hydroxylated SnO$_{2}$(rutile)(110), 4.7 nm⁻² terminal / 4.7 nm⁻² bridging OH, with 7.0 nm⁻² OH → Br, 1.29 nm^2 surface supercell
functional: r²SCAN+rVV10
remark: from a provisional projection; sensitive to the slab's thickness
average Br–Sn ICOHP of added Br bonded to 1 Sn: -4.83 eV
ICOBI bond index of the Br–Sn bonds, averaged over added Br with Sn coordination number 1: 0.73